Calculated properties

1. an O vacancy near the interface of amorphous Al2O3 on bixbyite In2O3(001), 0.0 Å into the amorphous Al2O3 from interface 2, at a site bonded to 2 Al + 2 In: HSE06 (remark: one site in one model; a metastable level; the defect moves or rebonds away from this site; a nearby site is lower; a lower state of another sort isn't counted; not converged with the cell's size; this method missed its lab check; includes rebonding) vertical level above valence band of bixbyite In2O3 (charge 0 to +1) 1.28 eV, configuration coordinate displacement ΔQ for the +1/0 transition 15.8 amu^½ Å